Simulation summary

[r²SCAN] ordered Eu5Mg0.5Cd0.5 (I4/mmm): elastic stiffness constant C13 = 11.51 GPa, elastic stiffness constant C33 = 19.88 GPa, elastic stiffness constant C44 = 16.75 GPa, maximum local spin moment = 7.660 μB, νH = 0.210, speed of sound (longitudinal, polycrystalline) = 2.259 km s⁻¹
[vdW-DF2] RaSr2Se3 (P-3m1): elastic stiffness constant C13 = 24.65 GPa, elastic stiffness constant C33 = 62.02 GPa, elastic stiffness constant C44 = 29.05 GPa, νH = 0.238, speed of sound (longitudinal, polycrystalline) = 3.707 km s⁻¹, transverse wave speed cT in a polycrystalline solid = 2.174 km s⁻¹
[GGA-PBEsol] Mg2Cd2SeTe3 (R3m): elastic stiffness constant C13 = 27.50 GPa, elastic stiffness constant C33 = 64.89 GPa, elastic stiffness constant C44 = 11.33 GPa, νH = 0.351, speed of sound (longitudinal, polycrystalline) = 3.491 km s⁻¹, transverse wave speed cT in a polycrystalline solid = 1.672 km s⁻¹
[GGA-PBEsol] ordered Cs1.5Rb0.5Te (P-4m2): elastic stiffness constant C13 = 8.13 GPa, elastic stiffness constant C33 = 18.55 GPa, elastic stiffness constant C44 = 4.03 GPa, νH = 0.329, speed of sound (longitudinal, polycrystalline) = 2.175 km s⁻¹, transverse wave speed cT in a polycrystalline solid = 1.098 km s⁻¹
[GGA-PBEsol] CaAgCsTe2 (I-4m2): elastic stiffness constant C13 = 11.45 GPa, elastic stiffness constant C33 = 26.11 GPa, elastic stiffness constant C44 = 8.73 GPa, speed of sound (longitudinal, polycrystalline) = 2.555 km s⁻¹
[HSE] Mg4CsPAs2 (P4/mmm): elastic stiffness constant C13 = 9.87 GPa, elastic stiffness constant C33 = 42.61 GPa, elastic stiffness constant C44 = 10.35 GPa, νH = 0.227, speed of sound (longitudinal, polycrystalline) = 4.160 km s⁻¹, transverse wave speed cT in a polycrystalline solid = 2.473 km s⁻¹
[GGA-PBEsol] ZnY2GeN4 (I-4): elastic stiffness constant C13 = 125.9 GPa, elastic stiffness constant C33 = 136.0 GPa, elastic stiffness constant C44 = 66.60 GPa, νH = 0.385, speed of sound (longitudinal, polycrystalline) = 5.780 km s⁻¹, transverse wave speed cT in a polycrystalline solid = 2.499 km s⁻¹
[GGA-PBEsol] BiZn3Ca3As2H3 (R3): elastic stiffness constant C13 = 25.92 GPa, elastic stiffness constant C33 = 67.34 GPa, elastic stiffness constant C44 = 35.26 GPa, νH = 0.237, speed of sound (longitudinal, polycrystalline) = 4.317 km s⁻¹, transverse wave speed cT in a polycrystalline solid = 2.536 km s⁻¹
[HSE] CrTaSiC3 (P3m1): elastic stiffness constant C13 = 105.6 GPa, elastic stiffness constant C33 = 365.1 GPa, elastic stiffness constant C44 = 44.29 GPa, maximum local spin moment = 2.345 μB, νH = 0.314, speed of sound (longitudinal, polycrystalline) = 6.586 km s⁻¹
[GGA-PBEsol] Al2In3P3As2 (R3m): elastic stiffness constant C13 = 38.47 GPa, elastic stiffness constant C33 = 131.9 GPa, elastic stiffness constant C44 = 29.66 GPa, νH = 0.287, empirically estimated Vickers hardness = 5.159 GPa, speed of sound (longitudinal, polycrystalline) = 5.111 km s⁻¹
[GGA-PBEsol] NiTiP (P-6m2): elastic stiffness constant C13 = 108.6 GPa, elastic stiffness constant C33 = 210.6 GPa, elastic stiffness constant C44 = 95.50 GPa, directionally averaged bare plasma frequency = 4.074 eV, ωp (basal plane) = 3.740 eV, ħω_p,c = 4.669 eV
[r²SCAN] RuPt2 (P-3m1): elastic stiffness constant C13 = 192.9 GPa, elastic stiffness constant C33 = 472.0 GPa, elastic stiffness constant C44 = 101.8 GPa, νH = 0.330, speed of sound (longitudinal, polycrystalline) = 4.877 km s⁻¹, transverse wave speed cT in a polycrystalline solid = 2.458 km s⁻¹
[GGA-PBEsol] Li2KAs (R-3m): elastic stiffness constant C13 = 0.93 GPa, elastic stiffness constant C33 = 30.92 GPa, elastic stiffness constant C44 = 6.62 GPa, νH = 0.199, speed of sound (longitudinal, polycrystalline) = 4.298 km s⁻¹, transverse wave speed cT in a polycrystalline solid = 2.635 km s⁻¹
[GGA-PBEsol] Zn2HgMgSe4 (P-4m2): elastic stiffness constant C13 = 48.55 GPa, elastic stiffness constant C33 = 74.19 GPa, elastic stiffness constant C44 = 27.59 GPa, νH = 0.342, speed of sound (longitudinal, polycrystalline) = 3.848 km s⁻¹, transverse wave speed cT in a polycrystalline solid = 1.888 km s⁻¹
[GGA-PBEsol] CoInF6 (R-3): elastic stiffness constant C13 = 22.96 GPa, elastic stiffness constant C33 = 80.87 GPa, elastic stiffness constant C44 = 41.90 GPa, maximum local spin moment = 3.087 μB, νH = 0.097, speed of sound (longitudinal, polycrystalline) = 3.637 km s⁻¹
[GGA-PBEsol] ordered In0.4Al0.6P (R3m): elastic stiffness constant C13 = 43.49 GPa, elastic stiffness constant C33 = 149.0 GPa, elastic stiffness constant C44 = 34.39 GPa, νH = 0.284, empirically estimated Vickers hardness = 5.929 GPa, speed of sound (longitudinal, polycrystalline) = 6.135 km s⁻¹